Calculated properties

CdZn3Se4 [P-43m], Li on Zn's site | r2SCAN, against HSE06's band edges | deepest defect energy level (above the VBM or below the CBM, whichever is closer): 0.15 eV | depth of the impurity acceptor level above the top of the valence band: 0.15 eV